Computed values

crystal; symmetry; system; functional; remark; result
HfP2O6F2; P-3m1; sheet, 3 layers; HSE06+D3; -; "mean distance to the nearest neighbour 1.558 Å; height between the outermost atoms 18.56 Å; mean spacing of the layers 6.153 Å"
Co3Ga2Al; P4/mmm; neutral Al vacancy, 24-atom cell; HSE06; -; density of states within about 0.4 eV of the Fermi level 0.188 states/eV per atom
PdCo3SiGe3(010); Cm, no. 8; 8.9 Å thin film; GAM; doubtful: it includes the strain energy of another functional's geometry; surface energy 1.4 J/m2
NaAlP2Se6; -; V_Na^0 in a sheet, cell size N_atoms = 40; r2SCAN; -; "height between the outermost atoms 3.442 Å; mean outward shift of the defect site's first shell of neighbours -0.046 Å; largest shift of a host atom 0.057 Å"
Sc6Zr3SO2; C2/m; -; r2SCAN; -; "density of states within about 0.4 eV of the Fermi level 0.862 states/eV per atom; shear modulus (Hill average) 43.09 GPa; Young's modulus (Hill average) 111.6 GPa; energy of mixing from Sc2ZrO and Sc2ZrS in the Cmmm structure 28.80 meV/atom; Poisson's ratio (Hill average) 0.294; longitudinal speed of sound in a polycrystal 5.790 km/s"
BaSrAg2Te2F2; P4mm, no. 99; Bi_Te (site 2 of 2), substituted fraction x = 1/8; r2SCAN; doubtful; "net spin moment of the cell 0.333 μB; largest spin moment on one atom 0.087 μB"
In2Al5GaTe3SeS4; Cm, no. 8; -; r2SCAN+D4; doubtful: it includes the strain energy of another functional's geometry; energy of mixing from In2Al5GaTe4S4 and In2Al5GaSe4S4 in the Cm structure 5.060 meV/atom
SbSe; C2/m, no. 12; isolated sheet, number of layers: 1; MACE-MPA-0 (machine-learned potential); doubtful: it includes the strain energy of another functional's geometry; energy of formation -0.1 eV/atom
AlNbO4; I41md; (110) surface, 9.1 Å film; LDA; -; electron affinity 5.5 eV
Cu2MoSe4; P-42m, no. 111; -; r2SCAN+rVV10; -; "lattice constant a 5.507 Å; lattice constant c 5.482 Å; density 5.384 g/cm³; mean distance to the nearest neighbour 2.375 Å; mean distance from Mo to its 4 nearest neighbours 2.363 Å"
Au2Ag7; P-62m; (10-10) surface, 6.9 Å film; PBEsol; doubtful; density of states within about 0.2 eV of the Fermi level 0.256 states/eV per atom
Cu2Al3; P-3m1, no. 164; vanadium replacing aluminum (11-fold site), substituted fraction x = 1/18; PBEsol; -; "density of states within about 0.4 eV of the Fermi level 0.325 states/eV per atom; spin polarisation near the Fermi level 1.93 %; net spin moment of the cell 1.955 μB; largest spin moment on one atom 1.669 μB"
SrInP; -; slab model of the (100) surface, around 7 Å in thickness, indices relative to the ordered structure's axes; WC; -; work function 3.5 eV
Ba2Zn3TlSn4; P-4m2, no. 115; -; PET-OMat-S (machine-learned potential); -; volume 28 Å³/atom
BaTi4S8; R-3m, no. 166; -; PBEsol; -; bulk modulus 46 GPa
Mg5AgIn4; P4/mmm; (110) surface, 4.6 Å film; HSEsol; doubtful: it includes the strain energy of another functional's geometry; surface energy 0.7 J/m2